Computed values

| formula | system | functional | remark | result |
|---|---|---|---|---|
| alpha-quartz SiO2 | pair made of a substitutional Zr impurity at the Si site and Cu at an interstitial site (Zr_Si–Cu_i) | HSE06 | the host may rearrange around Zr_Si–Cu_i(-1) | metastable (0/-) CTL above the VBM 5.06 eV; metastable (0/-) CTL below the CBM 2.73 eV |
| theta-Al2O3 | pair made of a substitutional F impurity at the O site and an O vacancy (FO–VO) | r2SCAN | - | metastable (3+/2+) CTL above the VBM 2.30 eV; metastable (2+/+) CTL above the VBM 1.55 eV |